Simulation summary

r2SCAN+rVV10 predicts that Cd₃Hg₃Se₂Te₃S in Cm has an E_mix (ref. Cd₃Hg₃Se₂Te₄ and Cd₃Hg₃Se₂S₄, both Cm) of 10.31 meV/atom.
HSE predicts that Cd₃Hg₃Se₂Te₂S₂ in Cm (remark: doubtful: it includes the strain energy of another functional's geometry) has an E_mix (ref. Cd₃Hg₃Se₂Te₄ and Cd₃Hg₃Se₂S₄, both Cm) of 14.05 meV/atom.